Calculated properties

Q: What does ωB97M-V/SMD//B3LYP-D4 with 12 explicit outer waters give for the [Y(C6H4O2)(H2O)6]⁺ cation in water (square antiprismatic, singlet, ligand bound by 2 phenolic O; ligand, in any protonation state: catecholate)?
A: The intrinsic atomic orbital charge summed over the explicit outer waters is 0.26 e.

Q: What does ωB97M-V/SMD//B3LYP-D4 with 12 explicit outer waters give for the [Ga(CH3N5)(OH)(H2O)4]²⁺ complex in water (octahedral, singlet, ligand bound by 1 ring N, protonated at ring N; ligand, in any protonation state: 5-aminotetrazolate)?
A: The intrinsic atomic orbital charge summed over the explicit outer waters is 0.59 e.

Task: estimate the ωB97M-V/SMD//B3LYP-D4 with 12 explicit outer waters result for aqueous [Ni(C3H3O4)(H2O)4]⁺ (octahedral, triplet, ligand bound by 2 carboxyl O, protonated at carboxyl O; ligand, in any protonation state: malonate).
Answer: intrinsic atomic orbital charge summed over the explicit outer waters 0.43 e

Task: estimate the ωB97M-V/SMD//B3LYP-D4 with 12 explicit outer waters result for aqueous-phase [Sb(C5H7O2)(OH)2] (seesaw, singlet, ligand bound by 2 carbonyl O; ligand, in any protonation state: acetylacetonate).
Answer: intrinsic atomic orbital charge summed over the explicit outer waters -0.20 e

Task: estimate the ωB97M-V/SMD//B3LYP-D4 with 12 explicit outer waters result for the [Ni(C6H12NO4)(H2O)2]⁺ cation in water (octahedral, triplet, ligand bound by 2 alcohol OH, 1 amine N and 1 carboxyl O, protonated at coordinated alcohol O ×2; ligand, in any protonation state: bicinate).
Answer: intrinsic atomic orbital charge summed over the explicit outer waters 0.21 e

Task: estimate the ωB97M-V/SMD//B3LYP-D4 with 12 explicit outer waters result for aqueous-phase [WO2(C2H4NO2)(OH)(H2O)] (octahedral, singlet, ligand bound by 1 amine N and 1 carboxyl O; ligand, in any protonation state: glycinate).
Answer: intrinsic atomic orbital charge summed over the explicit outer waters 0.11 e

Task: estimate the ωB97M-V/SMD//B3LYP-D4 with 12 explicit outer waters result for [NbOF4(H2O)]− in water (octahedral, S = 0).
Answer: intrinsic atomic orbital charge summed over the explicit outer waters -0.05 e

Q: What does ωB97M-V/SMD//B3LYP-D4 with 12 explicit outer waters give for aqueous [RuF4(H2O)2]⁻ (octahedral, doublet)?
A: The intrinsic atomic orbital charge summed over the explicit outer waters is -0.08 e.

Q: What does ωB97M-V/SMD//B3LYP-D4 with 12 explicit outer waters give for aqueous-phase [B(C2O4)(OH)(H2O)] (tetrahedral, singlet, ligand bound by 2 carboxyl O; ligand, in any protonation state: oxalate) (remark: a species often fell apart among outer waters)?
A: The intrinsic atomic orbital charge summed over the explicit outer waters is 0.27 e.

Q: What does ωB97M-V/SMD//B3LYP-D4 with 12 explicit outer waters give for [SbCl2(OH)4]− in water (octahedral, S = 0)?
A: The intrinsic atomic orbital charge summed over the explicit outer waters is -0.23 e.

Task: estimate the ωB97M-V/SMD//B3LYP-D4 with 12 explicit outer waters result for [WCl6]− in water (six-coordinate octahedral, total spin 1/2).
Answer: intrinsic atomic orbital charge summed over the explicit outer waters -0.08 e

Q: What does ωB97M-V/SMD//B3LYP-D4 with 12 explicit outer waters give for aqueous [FeF(H2O)5]²⁺ (octahedral, sextet)?
A: The intrinsic atomic orbital charge summed over the explicit outer waters is 0.73 e.

Q: What does ωB97M-V/SMD//B3LYP-D4 with 12 explicit outer waters give for the [Ni(C2H3N3)(H2O)5]²⁺ complex in water (octahedral, triplet, ligand bound by 1 ring N, protonated at ring N; ligand, in any protonation state: 1,2,3-triazole)?
A: The intrinsic atomic orbital charge summed over the explicit outer waters is 0.42 e.

Task: estimate the ωB97M-V/SMD//B3LYP-D4 with 12 explicit outer waters result for aqueous [MoOF5]⁻ (octahedral, singlet).
Answer: intrinsic atomic orbital charge summed over the explicit outer waters -0.13 e

Task: estimate the ωB97M-V/SMD//B3LYP-D4 with 12 explicit outer waters result for [MoO3(C2H3O2)(OH)]²⁻ in aqueous solution (trigonal bipyramidal, singlet, ligand bound by 1 carboxyl O; ligand, in any protonation state: acetate) (remark: a species often fell apart among outer waters).
Answer: intrinsic atomic orbital charge summed over the explicit outer waters -0.52 e

Q: What does ωB97M-V/SMD//B3LYP-D4 with 12 explicit outer waters give for [Bi(C2H3N3)(H2O)7]3+ in water (square antiprismatic, singlet, ligand bound by 1 ring N, protonated at ring N; ligand, in any protonation state: 1,2,4-triazole)?
A: The intrinsic atomic orbital charge summed over the explicit outer waters is 0.63 e.

Q: What does ωB97M-V/SMD//B3LYP-D4 with 12 explicit outer waters give for [Fe(C3H2O4)2(H2O)2]− in water (octahedral, sextet, ligand bound by 4 carboxyl O; ligand, in any protonation state: malonate)?
A: The intrinsic atomic orbital charge summed over the explicit outer waters is -0.09 e.

Task: estimate the ωB97M-V/SMD//B3LYP-D4 with 12 explicit outer waters result for aqueous [Ca(H2O)8]²⁺ (dodecahedral, singlet).
Answer: intrinsic atomic orbital charge summed over the explicit outer waters 0.41 e

Q: What does ωB97M-V/SMD//B3LYP-D4 with 12 explicit outer waters give for the [Zn(NH2OH)2(H2O)4]²⁺ complex in water (octahedral, singlet, ligand bound by 1 O on N and 1 amine N, protonated at O on N and amine N; ligand, in any protonation state: hydroxylamine)?
A: The intrinsic atomic orbital charge summed over the explicit outer waters is 0.38 e.

Task: estimate the ωB97M-V/SMD//B3LYP-D4 with 12 explicit outer waters result for the [Al(C2H4NO2)(H2O)4]²⁺ complex in water (octahedral, singlet, ligand bound by 1 O on N and 1 carbonyl O, protonated at amide N; ligand, in any protonation state: acetohydroxamate).
Answer: intrinsic atomic orbital charge summed over the explicit outer waters 0.63 e

Q: What does ωB97M-V/SMD//B3LYP-D4 with 12 explicit outer waters give for [ZrF(OH)4(H2O)]− in water (octahedral, S = 0)?
A: The intrinsic atomic orbital charge summed over the explicit outer waters is -0.27 e.

Q: What does ωB97M-V/SMD//B3LYP-D4 with 12 explicit outer waters give for [TiF3(OH)2]− in water (TBP geometry, singlet)?
A: The intrinsic atomic orbital charge summed over the explicit outer waters is -0.13 e.

Q: What does ωB97M-V/SMD//B3LYP-D4 with 12 explicit outer waters give for aqueous-phase [In(C4H4O6)(OH)(H2O)2] (octahedral, singlet, ligand bound by 1 alcohol OH and 2 carboxyl O, protonated at alcohol O and coordinated alcohol O; ligand, in any protonation state: L-tartrate)?
A: The intrinsic atomic orbital charge summed over the explicit outer waters is 0.20 e.

Task: estimate the ωB97M-V/SMD//B3LYP-D4 with 12 explicit outer waters result for the [Ag(NH3)3]⁺ cation in water (T-shaped, singlet).
Answer: intrinsic atomic orbital charge summed over the explicit outer waters 0.15 e

Task: estimate the ωB97M-V/SMD//B3LYP-D4 with 12 explicit outer waters result for [Au(C3H4N2)(H2O)3]3+ in water (square planar, singlet, ligand bound by 1 ring N, protonated at ring N; ligand, in any protonation state: pyrazole).
Answer: intrinsic atomic orbital charge summed over the explicit outer waters 0.96 e

Task: estimate the ωB97M-V/SMD//B3LYP-D4 with 12 explicit outer waters result for the [FeI(H2O)5]²⁺ complex in water (spin-5/2 octahedral complex).
Answer: intrinsic atomic orbital charge summed over the explicit outer waters 0.78 e

Q: What does ωB97M-V/SMD//B3LYP-D4 with 12 explicit outer waters give for the [TiCl2(H2O)4]²⁺ complex in water (octahedral, S = 0)?
A: The intrinsic atomic orbital charge summed over the explicit outer waters is 0.83 e.

Q: What does ωB97M-V/SMD//B3LYP-D4 with 12 explicit outer waters give for the [Ru(C3H2O4)(H2O)4]⁺ cation in water (octahedral, doublet, ligand bound by 2 carboxyl O; ligand, in any protonation state: malonate)?
A: The intrinsic atomic orbital charge summed over the explicit outer waters is 0.52 e.

Q: What does ωB97M-V/SMD//B3LYP-D4 with 12 explicit outer waters give for [SiF5(H2O)]− in water (octahedral, S = 0)?
A: The intrinsic atomic orbital charge summed over the explicit outer waters is 0.02 e.

Task: estimate the ωB97M-V/SMD//B3LYP-D4 with 12 explicit outer waters result for the [Fe(C2H3N3)(OH)(H2O)4]²⁺ complex in water (octahedral, sextet, ligand bound by 1 ring N, protonated at ring N; ligand, in any protonation state: 1,2,4-triazole).
Answer: intrinsic atomic orbital charge summed over the explicit outer waters 0.61 e

Task: estimate the ωB97M-V/SMD//B3LYP-D4 with 12 explicit outer waters result for [SnCl2(OH)4]²⁻ in aqueous solution (octahedral, S = 0).
Answer: intrinsic atomic orbital charge summed over the explicit outer waters -0.53 e

Q: What does ωB97M-V/SMD//B3LYP-D4 with 12 explicit outer waters give for the [Sc(H3SiO4)(H2O)5]²⁺ complex in water (octahedral, singlet, ligand bound by 1 O, protonated at O ×3; ligand, in any protonation state: silicate)?
A: The intrinsic atomic orbital charge summed over the explicit outer waters is 0.75 e.